Simulation summary

With HSE, we obtain for magnesium tantalate (MgTa<sub>2</sub>O<sub>6</sub>) (space group P4<sub>2</sub>/mnm) (-1.5% [110] uniaxial strain) a conduction-band effective mass of 1.40 m_0.

With rigid-ion Morse (force field), we obtain for ZrTi<sub>2</sub>GeO<sub>8</sub> (space group Cm) (at a pressure of 5 GPa) a volume of 11.6 A^3/atom.